[HSE06+D3(BJ)] O vacancy near the a-Al2O3/SnO(001) interface, d = 3.8 Å from interface 2 into a-Al2O3, local coordination 3 × Al (remark: one site in one model; one charge is only metastable; a nearby site is lower; a lower state of another sort isn't counted; not converged with the cell's size; a lower structure may be missing; this method missed its lab check; includes rebonding): mass-weighted displacement ΔQ between charge states +2 and +1 = 19.4 amu^½ Å
[r²SCAN+rVV10] single Sn atom adsorbed on clean TaC(100): shortest distance to an C atom at the transition state of the lowest-barrier hop = 2.58 angstrom, transition-state height above the clean surface's topmost atom, for the lowest-barrier hop = 2.11 angstrom, Bader charge at the saddle point of the lowest-barrier hop = 0.19 e, Hirshfeld spin moment (absolute value) of the diffusing adatom at the top of the lowest hopping barrier = 0.00 Bohr magnetons
[HSE06 ΔSCF on r²SCAN geometries] amorphous InGaZnO_x (In/Ga/Zn molar ratio 4/2/3), In atom (neighbours O at 2.06, 2.10, 2.11, 2.11 and 2.28 Å; nearest metal Zn at 2.99 Å; 2.26 Å from the defect) at an O vacancy (charge +2; the missing O was bonded to 4 In; nearest metals In at 2.3 Å, In at 2.5 Å, In at 2.6 Å, Zn at 3.2 Å and In at 3.4 Å) (remark: not checked against measurements; a learned potential made the glass; without the cell's charged background, about 0.2 eV higher per unit of positive charge): ΔBE(In 3d) relative to the In mean in the defect-free film = -0.07 eV
[r²SCAN+rVV10] (100) surface of Si0.5Ge0.5 in the 2×1 reconstruction with one F at each end of every dimer, etch step (*Ge)(*Si)GeF2 + F2(g) → (*Ge)GeF3 + *SiF (F2 breaking the Ge-Si back bond; once the site has reacted with 1 F2), at the Ge whose 2.40 Å bond ruptures, initially bound to F at 1.72 and 1.78 Å, Si at 2.40 Å and Ge at 2.43 Å, lateral cell area 1.22 nm² (remark: its k-points omit Γ, so the gap may be too wide; one random arrangement of the alloy): vacuum-referenced highest occupied eigenvalue of the slab prior to the step = -7.05 eV, slab conduction band minimum (CBM) including surface states, relative to vacuum, before reaction = -5.56 eV
[PW6B95-D3(BJ)//ωB97X-D3(BJ)] gas-phase abstraction Ru(CH3)Cp(CO)2 + CH3 → Ru(CH2)Cp(CO)2 + CH4 (remark: the same calculation in ωB97M-V missed its lab check on transition metals' reaction enthalpies): enthalpy change of the reaction at 298 K = -26.0 kJ/mol
[PBEsol ΔSCF on r²SCAN+rVV10 geometries] amorphous Ta2O5 with a surface OH density of 4.7 nm⁻², surface O atom (bonded to H and Ta, and to Al of the adsorbate; 1.0 Å below the adsorbate-free surface's top heavy atom) beside the adsorbed product of the step O-AlMe(OiPr)* + H2O → O-Al(OH)(OiPr)* + CH4 (earlier: AlMe2(OiPr) monomer binds at O-H and loses Me as CH4), 0.79 nm⁻² coverage (remark: its lab check passed, but had no case like this; one small patch, and a learned potential made the glass; the surface is metastable, as it has a lower form; the product may have lower forms): E_B(O 1s) (adsorbate-free surface E_vac = 0, calibrated to one experimental line) = 536.99 eV, O 1s binding energy shift relative to the substrate peak = 1.65 eV
[r²SCAN on HSE06 geometries] hexagonal GaN, cadmium incorporated on the gallium sublattice neighboring manganese incorporated on the gallium sublattice, charge -1, spin 2, about Cs symmetry, nucleus: Ga with 4 N at 1.90 to 1.96 Å, 3.2 Å from the atom with the most spin, mean of 2 alike (remark: the isotropic part lacks core polarization; in a test radical the isotropic part was over 25% off the all-electron value): Fermi contact term for ⁶⁹Ga = 29.3 MHz, dipolar hyperfine coupling T(⁶⁹Ga) (A∥ = A_iso + 2T) = 1.69 MHz
[HSE06 ΔSCF on r²SCAN+rVV10 geometries] HfO2(001) (monoclinic, clean surface), C atom (bonded to 2 H, C and Zn) of intact adsorbed ZnEt2, 0.95 nm⁻² coverage (remark: its lab check passed, but had no case like this; the surface is metastable, as it has a lower form): E_B(C 1s) (adsorbate-free surface E_vac = 0, calibrated to one experimental line) = 289.16 eV
[r2SCAN meta-GGA] amorphous In-Ga oxide (In:Ga = 2:1), O atom (bonded to 3 In and 1 Ga at 2.08 to 2.22 Å), defect-free, quenched sample 6 (remark: such values missed their lab check; a learned potential made the glass): oxygen-17 quadrupolar coupling C_Q = 1.23 MHz, asymmetry parameter of the nuclear quadrupole interaction = 0.58
[LAK on r²SCAN geometries] amorphous ternary oxide containing indium and zinc in a mole ratio of 1 to 5, Zn atom (bonded to 4 O; 3.08 Å from the defect) at an O vacancy with one H 4.0 Å away (charge -1; as H on metal; the missing O was bonded to 4 Zn; the metals nearest to the vacant site are In at 1.9 Å, Zn at 2.0 Å, Zn at 2.0 Å, Zn at 2.0 Å and In at 3.2 Å) (remark: such values missed their lab check; a learned potential made the glass; it may ionize in a larger cell; metals trap two of the electrons, and in HSE06 such forms are almost never as stable as charge +1): ⁶⁷Zn NMR quadrupolar coupling parameter C_Q = -27.2 MHz
[G0W0@ωB97X-D3(BJ)//ωB97X-D3(BJ)] gaseous SiMe2(NiPr2), name: (diisopropylamido)dimethylsilicon (remark: not checked against measurements): vertical ionization energy from occupied level 25 (counted from the HOMO, degenerate levels as one) = 27.6 eV
[r²SCAN-D4/SMD//B3LYP-D4] aqueous-phase scission of the yttrium–oxygen bond in YCl2(H2O)-OY(OH)2(H2O) (a molecular model for Y2O3) by H3PO4, explicit solvation by 3 further H2O, 1 mol dm⁻³ etchant, mechanism in which the metal first coordinates the new ligand (remark: this method missed its lab check; includes the metal's uptake of water; the metal may hold too few waters; forms with a further bridge, which can be much lower, were left out): relative free energy of TS2 at 25 °C (Y-O bond formation, separated reactants taken as zero) = -164.5 kJ/mol, G_rel of intermediate 2 after coordination of a new non-water ligand to the metal and before bond cleavage (25 °C, reference: separated reactants) = -181.4 kJ/mol, Gibbs free energy of TS3 (H transfer) relative to the separated reactants at 25 °C = -146.4 kJ/mol
[rev-vdW-DF2//r²SCAN+rVV10] initially bare Ag(111), after adsorbing 6.9 O per nm², reaction 1/2 O2(g) → O(surface), 0.86 nm² cell (remark: r2SCAN+rVV10 missed its lab check; a rebuilt layer, which a real surface needn't reach): mean ΔE_rxn from zero up to this coverage = -0.50 eV, average reaction energy from 4.6 per nm² to this coverage = -0.51 eV
[r²SCAN+rVV10//rev-vdW-DF2] the reaction Al(C2H5)2* + RuF5* → Al(C2H5)2F* + RuF4* on Al/Ru-terminated RuAl(110) (remark: the same calculation in rev-vdW-DF2 missed its lab check; a lower minimum lies just before the saddle; no saddle was found on the path; the slab's lower magnetic state isn't used; further bonds break past the saddle; the top lies below the separated reactants or products): maximum energy along the proposed reaction path, relative to the separately adsorbed reactants = -0.37 eV
[ωB97X-D3(BJ)] transition state of the gas-phase oxidative addition Rh(C2H4)2(acac) + HF → RhH(C2H4)2(acac)F, singlet path; acac: acetylacetonate: imag. freq. (abs. value) = 1039 cm^-1, net charge of the first reactant fragment from Hirshfeld population analysis = 0.27 e
[r2SCAN meta-GGA] W [Im-3m, #229], vacancy-mediated migration of cadmium, W-site substitutional–vacancy pair, vacancy also on the W site (remark: this method missed its lab check on differences between solutes): Q with thermal equilibrium vacancies = 4.99 eV, extrinsic diffusion activation energy (fixed vacancy concentration) = 1.38 eV
[optB88-vdW//rev-vdW-DF2] CH2CHCHC* dissociation to CHCHCHC* + H* at the (100) surface of rhodium (remark: not checked against measurements): reaction energy for separately adsorbed reactants and products = -0.12 eV
[HSE06 hybrid DFT] cubic InP [F-43m, #216], silicon incorporated on the indium sublattice neighboring a vacant indium site, ground-state configuration in each charge state: ΔE^f (q = -1, E_F = E_v, hydrostatic, ΔV/V_0 = -1.5%) = -226 meV, ΔE^f (q = -1, E_F = E_v, hydrostatic, ΔV/V_0 = +1.5%) = 194 meV, formation energy relative to the unstrained crystal at -2% biaxial strain in the (001) plane, most stable orientation, defect charge -1, Fermi energy at the valence band edge = -435 meV, formation energy relative to the unstrained crystal at +2% biaxial strain in the (001) plane, most stable orientation, defect charge -1, Fermi energy at the valence band edge = 30 meV, change in defect formation energy at -1% strain under uniaxial stress along [110] for charge state -1, most favorable orientation, Fermi level at the VBM = -147 meV, change in defect formation energy at +1% strain under uniaxial stress along [110] for charge state -1, most favorable orientation, Fermi level at the VBM = -11 meV
[HSE06 at r²SCAN's lattice] cubic diamond (C), aluminum substitutional neighboring an oxygen substitutional, charge -1, Cs symmetry, atom: the defect's O, with 2 C and 1 Al as neighbours: highest single-atom vibrational wavenumber with all other atoms frozen = 967 cm^-1
[r²SCAN on HSE06 geometries] cubic BN, magnesium incorporated on the boron sublattice neighboring a vacant nitrogen site, charge -1, spin 1/2, about Cs symmetry, nucleus: B with 4 N at 1.54 to 1.57 Å, 2.45 Å from the atom with the most spin, mean of 2 alike (remark: in a test radical the isotropic part was over 25% off the all-electron value): isotropic ¹¹B hyperfine coupling constant = 21.8 MHz, b(¹¹B) (A∥ = a + 2b) = 2.14 MHz
[r2SCAN meta-GGA] amorphous ternary oxide containing gallium and zinc in a mole ratio of 1 to 1, O atom (bonded to 2 Ga and 1 Zn; 2.96 Å from the defect) at an O vacancy holding two H (charge 0; as two H on metals; the missing O was bonded to 2 Ga and 1 Zn; nearest metals Ga at 1.8 Å, Zn at 2.0 Å, Zn at 3.0 Å, Zn at 3.1 Å and Ga at 3.2 Å) (remark: not checked against measurements; a learned potential made the glass; includes a lasting rearrangement of the glass; with the core hole its sign may differ): O 1s XPS binding energy shift (initial-state approximation) referenced to the mean of all O sites in the defect-free film = 0.08 eV, initial-state oxygen 1s core-electron binding energy minus that of the same atom without the defect = -0.09 eV
[r²SCAN+rVV10] wurtzite Zn0.67Mg0.33O with La on 12.5% of the cation sites and compensating vacancies on 6.25% of the cation sites, stress-free, one quasi-random Zn23Mg16La6O48 cell: mean wurtzite u value = 0.4105
[DD-RSH-CAM] HfSiO4 [I41/amd, #141], nickel incorporated on the silicon sublattice: nearest-neighbour Ni–O distance, charge state -2 = 1.84 angstrom, nickel displacement from the lattice site in the -2 charge state = 0.10 angstrom
[HISS + transition-state theory with r²SCAN prefactors] H interstitial in amorphous In-W-O (In:W = 5:1), S5 (165-atom structural model) (remark: a learned potential made the glass; the activation energy is too high, to judge by measurements on In-Ga-Zn oxides): log10 D (cm²/s) at 100 °C, q = +1 = -16.0, log10 D (cm²/s) at 200 °C, q = +1 = -12.9, log10 D (cm²/s) at 300 °C, q = +1 = -10.9, log10 D (cm²/s) at 400 °C, q = +1 = -9.5